Calculated properties

Sr2PdPtGa4 (Amm2) was studied in DFT (r2SCAN), where its formation energy equals -0.73 eV per atom.
Within r2SCAN+U+rVV10, CaVBr4 (C2/m) is found to have a field gradient Vzz (Ca) of 0.99 ×10²¹ V/m², a field gradient's asymmetry (Ca) of 0.81, a quadrupole coupling size (Ca) of 0.972 MHz, a highest NQR line (Ca) of 0.194 MHz, a field gradient Vzz (V) of -0.81 ×10²¹ V/m² and a field gradient's asymmetry (V) of 0.69.
Within r2SCAN+rVV10, Cs2NbBr6 (Fm-3m) is found to have an energy above hull of 0.0 meV/atom, a cohesive energy of 3.51 eV/atom and a density of 4.56 g/cm³.
Within DFT (r2SCAN), CaLa6Zn5 (Cmmm) is found to have an interband ε2 (3 eV) of 7.2 and an interband ε2 (5 eV) of 6.3.